Computed values

compound; theory; result
O* on strained Pd(111) (ε = -3%); r2SCAN (our DFT code, free layers: 3, k points: 12, layers: 7); "adsorption energy of oxygen at a coverage of 1/4 ML -1.29 eV; O adsorption energy (θ = 1/4 → 1/2 ML) -0.44 eV"
In dopant occupying Si site 1 in plane 1 of an amorphous Ti0.50Si0.50 contact to Si (3 Ti and 3 Si nearest neighbors, sample 11); r2SCAN (VASP, unrelaxed, k points: 4, spin orbit: False); "segregation energy ΔE_seg vs. bulk -1.46 eV; change in electron barrier height (ΔΦ_B,n) 0.037 eV"
C-doped Ru (11-22) GB (substitutional, tight site); r2SCAN (our DFT code, on a learned potential's structure); resistance-area product 0.84 fΩ m²
6-fold supercell of a Σ = 3 (111) boundary in copper (form II) with carbon occupying interstice 1; DFT (r2SCAN); "grain boundary segregation energy per defect -0.301 eV; grain boundary energy per unit area -0.0585 J/m^2; excess free volume 0.116 Å; resistance-area product 0.433 fΩ m²"
atomic oxygen on a Zr monolayer on Nb/Zr(0001); the mean of r2SCAN and BEEF-vdW; "adsorption energy of oxygen at a coverage of 1/4 ML -6.18 eV; energy of surface–subsurface layer interchange in the presence of chemisorbed O 0.56 eV atom⁻¹"
Si hopping along Si²⁺-O-Si³⁺ at a Si(110)/SiO2 interface, model D (across 12: Si-O-Si 134°) at -0.1% strain; HSE06 (CP2K, on a learned potential's structure, auxiliary basis: admm-tz2p); E_m 1.23 eV
Σ9(221) copper bicrystal with a substitutional sulfur impurity at the small-volume boundary site; PET-MAD (a learned potential, grain ang: 18, relaxed ang: 12); "grain boundary segregation energy per defect 0.19 eV; excess free volume 0.931 Å"
As in a void on the film side of the a-Ti0.50(Si,Ge)0.50/Si0.5Ge0.5 interface (sample 17, site 3, coordinated by 3 Ti, 2 Ge and 2 Si); r2SCAN (VASP, relaxed); "segregation energy ΔE_seg vs. bulk -0.72 eV; change in electron barrier height (ΔΦ_B,n) 0.129 eV; ΔV on dopant incorporation 16.2 Å³"
S-decorated Σ11(332) boundary in Mo (interstitial position 1); r2SCAN (CP2K, on a learned potential's structure, mesh ang: 28, transmission mesh ang: 130); resistance-area product 1.228 fΩ m²
oxygen on Co(0001) at -3% strain; HSE06 (VASP); adsorption energy of oxygen on increasing the coverage from 1/2 to 1 ML 0.04 eV
O migration along Si³⁺–AlH–Ge (AlH substituting for O and Ge for Si³⁺) in model D of the Si(110)/SiO2 interface (crossing 22, Si–O–Si angle 145°); PET-MAD (a learned potential); energy after the jump minus energy before 1.97 eV
atom of boron inserted among 3 Ti and 5 Ge neighbours in a void of the amorphous Ti0.50Ge0.50 contact film on Ge (sample no. 2, site no. 1); r2SCAN (VASP, unrelaxed, k points: 2); "segregation energy ΔE_seg vs. bulk -0.6 eV; change in electron barrier height (ΔΦ_B,n) -0.08 eV"
S migration along Si²⁺-O-Si⁴⁺ at the Si(001)/SiO2 interface (model A, across site 15, Si-O-Si angle 142°); HSE06 (VASP, on relaxed structures, arrangements: 3, test path: True); E_m 0.86 eV
O-decorated Σ11(332) boundary in Cu (interstitial position 1); LDA (VASP, on a learned potential's structure, mesh ang: 32); "grain boundary segregation energy per defect -1.14 eV; grain boundary energy per unit area 0.23 J/m^2"
atomic oxygen on an Al monolayer on Mo/Al(111); r2SCAN (VASP, free layers: 3, k points: 16, layers: 7); "adsorption energy of oxygen at a coverage of 1/4 ML -4.35 eV; O adsorption energy (θ = 1/4 → 1/2 ML) -4.60 eV; adsorption energy of oxygen on increasing the coverage from 1/2 to 1 ML -5.42 eV"
Σ11(113) coincidence-site-lattice boundary in cobalt hosting nitrogen in interstitial cavity 1 (cell size ×2); r2SCAN (our DFT code, grain ang: 14, mesh ang: 48, relaxed ang: 10); "grain boundary segregation energy per defect -0.65 eV; grain boundary energy per unit area 0.0700 J/m^2"